Calculated properties

tetragonal ScYMg (P4/nmm, tetragonal) was studied in PET-MAD-S 1.6 (machine-learned potential), where its atomic volume equals 27.1 A^3/atom.